DFT results

crystal  space group  case  theory  remark  result  expt.
In3Pd2Ba  Cmcm  -  r2SCAN  -  ratio of the second-greatest to the greatest of the three principal plasma energies 0.98; share of sunlight that a flat surface absorbs 41 %; transmittance of daylight through a film 10 nm thick 31 %; plasmonic quality −ε1/ε2 at 633 nm 0.24; reflectance at 633 nm 56 %; contrast of the reflectance between polarisations at 633 nm 15 points  -
Ta8BaO14  Pbam  -  r2SCAN  -  volume 12.4 Å³ per atom  -
Sr4CN4  Pnma  temperature: 300  Boltzmann equation in the hybrid HSE06  -  mean lattice thermal conductivity at 300 K by the Boltzmann equation in HSE06 1.20 W/(m K); lattice thermal conductivity in its worst direction at 300 K by the Boltzmann equation in HSE06 0.71 W/(m K); ratio of the best direction's lattice thermal conductivity to the worst's at 300 K by the Boltzmann equation in HSE06 2.78; mean width of the phonons, as a share of their frequency, at 300 K by the Boltzmann equation in HSE06 7.90 %; share of the lattice thermal conductivity that is tunnelling between modes at 300 K by the Boltzmann equation in HSE06 37.33 %  -
GdLiTe2  P3m1  -  r2SCAN  -  computed band gap 1.46 eV  -
Ca3MoO6  P21/c  -  HSE06  -  computed band gap 3.81 eV  -
Zn3NiSr4  Pmm2  -  r2SCAN, for the best-conducting or the mean polarisation  -  energy of the lowest plasmon for the best-conducting or the mean polarisation 9.69 eV  -
Hg6Sb5Br7  Pa-3  -  HSE06, with r2SCAN's spin-orbit correction  -  computed band gap in the photodiode 1.93 eV  -
Al2O3  Pbcn  -  r2SCAN  -  electronic permittivity by r2SCAN 3.18  Al2O3 (phase not stated): electronic permittivity = 3.1 (from n squared)
Th2CN  P4/mmm  (110) surface  r2SCAN  -  surface energy 0.98 J/m²  -
PdSeO4  C2/c  -  HSE06+D3  -  computed band gap 3.37 eV  -
(011) double perovskite WCaSr2O6 surface  P21/c  -  r2SCAN+rVV10  perhaps lowered by a distortion  surface energy 1.41 J/m²  -
chalcopyrite ZnSiAs2  -  temperature: 600, bands: hse06, doping: 20  r2SCAN's bands fitted to HSE06's (with spin-orbit coupling)  -  band gap of the bands used, in HSE06 with spin-orbit coupling, negative for an overlap 1.72 eV  -